Computed values

formula; case; theory; remark; result
Si(100)-(2×1), with one Cl on each dimer atom; "etch step (*Ge)(*Si)(*SiCl)SiCl + Cl(g) → (*Si)(*SiCl)SiCl2 + *Ge• (Cl• breaking the Si-Ge back bond, from the Si side; Ge in place of one of the site's Si neighbours), 1.18 nm² cell"; r2SCAN+rVV10; "this method missed its lab check on barriers; its electronic state is in doubt; other bonds change too; semilocal DFT tends to lower or remove radicals' barriers; the etchant has already bound at the start; the path was followed in a higher electronic state; the saddle covers only part of the step; the saddle may be that of another motion"; reverse barrier 1.37 eV
an N dangling bond (backed by two Si) near the interface of Si3N4 on Si(001); 1.6 Å into the amorphous Si3N4 from interface 1, total charge 0, reaction: N-H → bare N + H in a nearby bond; HSE06; "one path at one site in one model; the bonds that change differ from those named; the products have a lower arrangement; not checked against measurements"; "reverse barrier 0.59 eV; reaction energy, ΔE 1.82 eV"
otherwise hydrogen-terminated diamond(111); reaction H2O(g) → OH* + H* (dissociative adsorption) at two neighbouring top atoms (bare C and bare C), 0.88 nm² cell; HSE06-D3(BJ)//r2SCAN+rVV10; "r2SCAN+rVV10 missed its lab check on barriers; a spin crossing wasn't calculated"; reverse barrier 3.82 eV
Ge(100)-(2×1), with one Br on each dimer atom; "etch step (*Ge)GeBr3 + HBr(g) → *GeH + GeBr4(g) (HBr breaking the last Ge-Ge back bond; once the site has reacted with 2 HBr), 1.28 nm² cell"; HSE06-D3(BJ)//r2SCAN+rVV10; "r2SCAN+rVV10 missed its lab check on barriers; a barrierless path may exist; a higher saddle may lie on the way; includes the strain of a crowded layer; may include the relief of strain in an etched pit; the saddle covers only a later part of the step; the saddle covers only part of the step"; reverse activation energy relative to the adsorbed products 1.95 eV
amorphous Si₃N₄ with NH₂ and NH surface densities of 4.3 and 4.3 nm⁻²; etch step (*N)3Si(NH2) + HF(g) → (*N)2SiF(NH2) + *NH (HF breaking the Si-N back bond, with a neighbouring group of the surface as the proton's relay), at the Si that starts bonded to N at 1.72, N at 1.75, N at 1.77 and N at 1.77 Å, whose 1.77 Å bond breaks, 1.16 nm² cell; rev-vdW-DF2//r2SCAN+rVV10; "r2SCAN+rVV10 missed its lab check on barriers; a barrierless path may exist; a higher saddle may lie on the way; its edge-sharing tetrahedra may be unusually reactive; one patch of a glass that a learned potential made; one site of one small amorphous model; the saddle covers only a later part of the step; the saddle covers only part of the step; the surface is metastable, as it has a lower form"; reverse barrier 2.23 eV
near-interface O vacancy in GeO₂/Ge(001); 1.9 Å into the amorphous GeO2 from interface 1, total charge +1, reaction: Ge-H-Ge → Ge-Ge + H on a nearby anion; HSE06; "one path at one site in one model; the products have a lower arrangement; not checked against measurements"; "reverse barrier 2.43 eV; reaction energy, ΔE -0.84 eV"
α-cristobalite SiO₂(101) with a single-silanol surface concentration of 4.9 × 10¹⁴ cm⁻²; "reaction Zr-O-H* + SiH3(NiPr2) → Zr-O-SiH3* + HNiPr2 (next cycle's ligand exchange; following O-H* + ZrCl4 → O-ZrCl3* + HCl and then O-ZrCl3* + H2O → O-ZrCl2(OH)* + HCl and then O-ZrCl2(OH)* + H2O → O-ZrCl(OH)2* + HCl and then O-ZrCl(OH)2* + H2O → O-Zr(OH)3* + HCl; the grafted Zr is bonded to one O and one OH of the surface), 1.63 nm² cell"; HSE06-D3(BJ)//r2SCAN+rVV10 with a ωB97M-V cluster correction; "r2SCAN+rVV10 missed its lab check on barriers; a higher saddle may lie on the way; the by-product is still bonded"; "reverse activation energy relative to the adsorbed products 0.65 eV; overall activation energy (maximum energy increase from any state to any later state, including desorption) 0.64 eV"
regular O atom near the interface of Al2O3 on cation-terminated In0.5Ga0.5As(001); 0.8 Å into the amorphous Al2O3 from interface 2, the lower cation-terminated (001) face of In0.5Ga0.5As against Al2O3, total charge +1, reaction: H in a bond of the channel → H on the interface's O; HSE06; "one path at one site in one model; the bonds that change differ from those named; the products have a lower arrangement; not checked against measurements"; "reverse barrier 1.00 eV; reaction energy, ΔE -0.04 eV"